Simulation summary

formula & space group & system & method & result & measured \\
\hline
WMoO6 & P21 & - & GGA-PBEsol & lattice constant a 3.902 Å; lattice constant b 7.441 Å; lattice constant c 7.603 Å & - \\
CoNi$_3$Si$_8$ & No. 65 & - & GGA-PBE & lattice constant a 7.648 Å; lattice constant b 10.79 Å; lattice constant c 3.830 Å & - \\
Al$_4$Se$_3$S & No. 156 & - & r2SCAN+D3(BJ) & lattice constant a 3.697 Å; lattice constant c 16.30 Å & - \\
cubic Li$_3$Bi & - & Te dopant on a Bi site, 1/8 substitution & r2SCAN meta-GGA & lattice constant a 6.715 Å; change in volume per atom 0.619 % & - \\
In$_3$GaTeSe$_3$ & No. 156 & As dopant on a Se site (site 1 of 3), 1/12 substitution & r2SCAN+D3(BJ) & lattice constant a 4.034 Å; lattice constant c 16.85 Å; mean distance from the doped site to its 3 nearest neighbours 2.473 Å; change in volume per atom -0.988 % & - \\
PbGa$_2$O$_4$ & No. 40 & Br dopant on an O site (site 2 of 3), doped with 12.5% bromine & GGA-PBEsol & lattice constant a 9.185 Å; lattice constant b 10.05 Å; lattice constant c 5.341 Å; mean distance from the doped site to its 2 nearest neighbours 2.574 Å; change in volume per atom 15.96 % & - \\
In$_2$PAs & No. 156 & Si dopant on an In site (site 3 of 6), 1/18 substitution & DFT-LDA & lattice constant a 4.190 Å; lattice constant c 20.37 Å; mean distance from the doped site to its 4 nearest neighbours 2.395 Å; change in volume per atom -0.910 % & - \\
LuSi$_2$NbO$_8$ & No. 119 & - & GGA-PBEsol & lattice constant a 6.592 Å; lattice constant c 5.927 Å & - \\
CdSn$_2$O$_3$ & No. 8 & - & GGA-PBE & lattice constant a 10.09 Å; lattice constant b 5.556 Å; lattice constant c 8.755 Å; density 5.891 g/cm³; mean distance to the nearest neighbour 2.200 Å; β of the conventional cell 113.9 ° & - \\
CaH4CdO4 & - & sheet & GGA-PBE & lattice constant a 3.605 Å; lattice constant b 6.194 Å; height between the outermost atoms 4.188 Å & - \\
MgZnO$_2$ & No. 25 & Bi dopant on a Zn site (site 1 of 3), doped with 8.33% bismuth & GGA-PBEsol & lattice constant a 3.052 Å; lattice constant b 4.302 Å; lattice constant c 9.146 Å; mean distance from the doped site to its 6 nearest neighbours 2.302 Å; change in volume per atom 4.812 % & - \\
GeBi$_2$Te$_4$ & No. 160 & Si dopant on a Bi site (site 2 of 2), 1/8 substitution & rev-vdW-DF2 & lattice constant a 4.297 Å; lattice constant c 41.71 Å; mean distance from the doped site to its 6 nearest neighbours 2.992 Å; change in volume per atom -2.403 % & - \\
SnTiS$_4$ & No. 164 & - & r2SCAN+D3(BJ) & lattice constant a 3.547 Å; lattice constant c 11.62 Å & - \\
body-centered cubic Ta & - & substitutional Nb atom, 1/32 substitution & r2SCAN meta-GGA & lattice constant a 3.308 Å; mean distance from the doped site to its 8 nearest neighbours 2.854 Å; change in volume per atom -0.024 % & - \\
TiSi & No. 65 & - & GGA-PBEsol & lattice constant a 3.608 Å; lattice constant b 4.137 Å; lattice constant c 3.787 Å; density 4.463 g/cm³; mean distance to the nearest neighbour 2.615 Å; shortest distance between two atoms 2.615 Å & TiSi (FeB type, Pnma): density = 4.34 g/cm³ \\
fluorite-type PtSn2 & Fm-3m & - & GGA-PBEsol & lattice constant a 6.457 Å & a = 6.43 Å (fluorite type (C1), 298 K) \\
ZrS & No. 129 & Se dopant on a S site, 1/16 substitution & DFT-LDA & lattice constant a 3.571 Å; lattice constant c 5.388 Å; mean distance from the doped site to its 6 nearest neighbours 2.712 Å; change in volume per atom 0.826 % & - \\
Ag & - & - & GGA-PBEsol & lattice constant a 4.050 Å; density 10.79 g/cm³; mean distance to the nearest neighbour 2.864 Å; mean distance from Ag to its 12 nearest neighbours 2.864 Å & a = 4.08 Å (cubic, 300 K), density = 10.49 g/cm³ (cubic) \\
In$_4$P$_2$AsSb & No. 1 & - & GGA-PBEsol & lattice constant a 4.295 Å; lattice constant b 7.472 Å; lattice constant c 7.474 Å; density 5.266 g/cm³; mean distance to the nearest neighbour 2.593 Å; mean distance from Sb to its 4 nearest neighbours 2.766 Å & - \\
Si$_3$C$_2$Ge & No. 25 & - & GGA-PBE & lattice constant a 3.128 Å; lattice constant b 10.61 Å; lattice constant c 4.838 Å & - \\
K2NaCl3 & P-3m1 & - & GGA-PBE & lattice constant a 4.335 Å; lattice constant c 10.73 Å & - \\
CdTe & No. 44 & biaxially strained by +1% in the (110) plane & GGA-PBEsol & lattice constant a 4.547 Å; lattice constant b 4.637 Å; lattice constant c 6.558 Å & - \\
Ga$_4$TeSe$_3$ & No. 156 & - & rVV10 & lattice constant a 3.931 Å; lattice constant c 16.28 Å & - \\
BaSrCuO$_2$Br & No. 160 & K dopant on a Ba site, 1/4 substitution & DFT-LDA & lattice constant a 4.056 Å; lattice constant c 28.44 Å; mean distance from the doped site to its 3 nearest neighbours 2.558 Å; change in volume per atom -0.600 % & - \\